DFT results

Formula	Case	Theory	Remark	Result
a 4-atom Pd cluster on bare cubic TaN(100), distorted	lowest form found, unreacted with the surface	r2SCAN+rVV10	this method missed its lab check; the slab's magnetism may be an artefact; a soft, vacancy-free slab, unlike the real crystal	island binding energy per atom with respect to well-separated adatoms (> 0 if bound) 0.50 eV; detachment energy of one atom to an isolated adatom 0.79 eV; Eb = (E_slab + n E_atom − E_cluster/slab)/n 3.83 eV; binding energy relative to separate adsorbed clusters of 2 and 2 atoms (positive if bound) 1.27 eV
2-atom Re cluster on hydroxylated monoclinic HfO2(-111), with 2.3 terminal OH and 2.3 bridging OH per nm²	energetically lowest form found, including reactive binding to the surface	HSE06+D3(BJ)//r2SCAN+rVV10	the same calculation in r2SCAN+rVV10 missed its lab check; may include a change of the surface itself; it reacts with the surface, and a lower structure may well be missing	island binding energy per atom with respect to well-separated adatoms (> 0 if bound) 1.86 eV